Calculations on a Re interstitial (Re$_{\mathrm{i}}$) in VN (P$\bar{6}$m2) with RPBE on r2SCAN geometries (remark: not checked against measurements; it pushes an atom of V off its site) yield a solution energy (against bulk Re) of 11.03 eV.

With PBEsol on r2SCAN geometries, we obtain for an In substitutional on Ti (In$_{\mathrm{Ti}}$) in Ti$_{2}$AlC (P6$_{3}$/mmc) (remark: not checked against measurements) a solution energy (against bulk In and bulk Ti) of 3.36 eV.

Calculations on a single W atom inserted into an amorphous SiN:H network with 20 at.% H (q = +2 e, Fermi level in mid-gap, arithmetic mean over the global-minimum sites of the cells) with r2SCAN meta-GGA (remark: not checked against measurements; the glass is a bond-switching model; the glass settled further in some cells) yield a solution energy (against bulk W) of 4.46 eV and a solution energy (against a free W atom) of -3.47 eV.

Calculations on Na on Nb's site in Nb (Im-3m) with r2SCAN meta-GGA (remark: not checked against measurements) yield a solution energy (against bulk Na) of 2.99 eV.

With r2SCAN meta-GGA, we obtain for an Os substitutional on N (Os$_{\mathrm{N}}$) in Ti$_{2}$CN (I4$_{1}$/amd) (ordered alloy) (remark: not checked against measurements) a solution energy (against bulk Os and N2) of 9.61 eV.

With optB86b-vdW on r2SCAN geometries, we obtain for an Y substitutional on Cu (Y$_{\mathrm{Cu}}$) in CuAl$_{2}$ (I4/mcm) (remark: not checked against measurements) a solution energy (against bulk Y and bulk Cu) of 2.01 eV.

Calculations on a Sb substitutional on W (Sb$_{\mathrm{W}}$) in W$_{2}$C (P$\bar{3}$1m) (element-rich limits at μ$_{i}$ = μ$_{i}$(pure element) or where a vacancy formation energy reaches zero, other compounds neglected) with r2SCAN meta-GGA (remark: not checked against measurements) yield a solution energy (W-rich, Sb from bulk Sb) of 4.54 eV and a solution energy (C-rich, Sb from bulk Sb) of 4.50 eV.

With DD-PBE0 on r2SCAN geometries, we obtain for an interstitial Ba in p-OSG (SiCOH), CH3/Si = 2/3 (charge 0 e, most stable site in each amorphous cell, cell-averaged) (remark: not checked against measurements; the glass is a bond-switching model) a solution energy (against a free Ba atom) of -1.41 eV.